Calculated properties

Ga2Al2Bi3As in Fmm2 by DFT (PBEsol) => energy of mixing from GaAlBi2 and GaAlAs2 in the P-4m2 structure 22.41 meV/atom